Calculated properties

crystal; symmetry; case; method; remark; binding energy to the dislocation (positive if they attract, charge +1) [eV]
SiC; P63mc; P on C's site at the C core of the Frank partial of vacancy type, 4H polytype, Burgers vector 1/4[0001], line along ⟨11-20⟩, fault plane (0001), lowest core structure found, one defect per 12.3 Å of line; HSE06 on r2SCAN geometries; the same calculation in r2SCAN missed its lab check in Si; 2.32